r2SCAN+SOC predicts that Ga on the Ge site (5-fold site) in tetragonal BaPtGe3 [I4mm] (1 in 15) has a density of states within about 0.4 eV of the Fermi level of 0.331 states/eV per atom.
hybrid DFT (HSE06) predicts that Al on the Zn site in hexagonal BaPtZn [P6_3/mmc] (25% Al) has a density of states within about 0.4 eV of the Fermi level of 0.440 states/eV per atom.
DFT (r2SCAN) gives PtInGa [F-43m] (remark: doubtful) a density of states within about 0.4 eV of the Fermi level of 0.332 states/eV per atom.
hybrid DFT (HSE06) predicts that Ge substituting for In (site 1 of 4) in In8P7As [Pmmm] (1 in 16) has a density of states within about 0.4 eV of the Fermi level of 0.379 states/eV per atom.
hybrid DFT (HSE06) predicts that monoclinic LaSc3Al8 [Cm] has a density of states within about 0.4 eV of the Fermi level of 0.447 states/eV per atom.
hybrid DFT (HSE06) predicts that Zr5TiN6 [C2/m] has a density of states within about 0.4 eV of the Fermi level of 0.327 states/eV per atom.
DFT (r2SCAN) gives Ga on the B site in hexagonal ordered Ba0.5Sr0.5Pt4B [P6/mmm] (1 in 6) a density of states within about 0.4 eV of the Fermi level of 0.477 states/eV per atom.
hybrid DFT (HSE06) predicts that hexagonal Y6PdIn2 [P-62m] has a density of states within about 0.4 eV of the Fermi level of 1.036 states/eV per atom.
DFT (PBEsol) gives S on the P site in rhombohedral Rh4SiP [R-3m] (1 in 4) a density of states within about 0.4 eV of the Fermi level of 0.504 states/eV per atom.
DFT (r2SCAN) predicts that Pt on the Pd site (site 1 of 3) in orthorhombic La2Pd3Si3 [Pmmn] (1 in 12) has a density of states within about 0.4 eV of the Fermi level of 0.548 states/eV per atom.
r2SCAN+D3(BJ)-ATM+SOC gives Ga on the Al site in tetragonal HfRhPtAl [I-4m2] (1 in 8) a density of states within about 0.4 eV of the Fermi level of 0.267 states/eV per atom.
mTASK predicts that tetragonal V3Al [P4/mmm] has a density of states within about 0.4 eV of the Fermi level of 0.737 states/eV per atom.